According to harmonic transition-state theory on optB88-vdW//rev-vdW-DF2, the decomposition of surface-bound CHCHO to surface-bound C2H2 and oxygen adatom on Mo(321) (remark: the same calculation in rev-vdW-DF2 missed its lab check on barriers) has a log10 of the forward rate constant in s⁻¹ (200 °C) of 9.7, a log10 of the forward rate constant in s⁻¹ (300 °C) of 10.3, a log10 of the forward rate constant in s⁻¹ (400 °C) of 10.7 and a log10 of the backward rate constant in s⁻¹ (300 °C, per site at unit coverages) of -5.6.

According to harmonic transition-state theory on r2SCAN+rVV10//rev-vdW-DF2, the reaction CH3C(CH2)CC(CH2)CH3* → CH3C(CH)CC(CH2)CH3* + H* on Ru(10-11) (remark: the same calculation in rev-vdW-DF2 missed its lab check on barriers) has a log10 of the forward rate constant in s⁻¹ (200 °C) of 11.6, a log10 of the forward rate constant in s⁻¹ (300 °C) of 11.9, a log10 of the forward rate constant in s⁻¹ (400 °C) of 12.1 and a log10 of the backward rate constant in s⁻¹ (300 °C, per site at unit coverages) of 5.5.

At the harmonic transition-state theory on r2SCAN+rVV10//rev-vdW-DF2 level, the reaction cyclo[C(CF3)CHC(CF3)OSiO]* → SiOC(CF3)(CHC(CF3)(O))* on Rh(211) (remark: the same calculation in rev-vdW-DF2 missed its lab check on barriers; the slab's lower magnetic state isn't used) shows a log10 of the forward rate constant in s⁻¹ (200 °C) of 6.6, a log10 of the forward rate constant in s⁻¹ (300 °C) of 7.7, a log10 of the forward rate constant in s⁻¹ (400 °C) of 8.4 and a log10 of the backward rate constant in s⁻¹ (300 °C) of 7.9.

According to harmonic transition-state theory on RPBE//rev-vdW-DF2, the reaction HCOOH* + F* → HCOO* + HF* on Ir(111) (remark: a lower minimum lies just before the saddle) has a log10 of the forward rate constant in s⁻¹ (200 °C, per site at unit coverages) of 13.0, a log10 of the forward rate constant in s⁻¹ (300 °C, per site at unit coverages) of 12.9 and a log10 of the forward rate constant in s⁻¹ (400 °C, per site at unit coverages) of 12.7.